formula  symmetry  method  average volume per atom [Å3/atom]
ScNi$_{2}$Zn$_{4}$  #139  r²SCAN  13.6